DFT results

monoclinic Ba8CdGe3 in Pm by r2SCAN → volume 40.6 Å3/atom
rhombohedral Y2Rh3Ge in R-3m by r2SCAN → magnetic moment per atom 0.00 Bohr magnetons per atom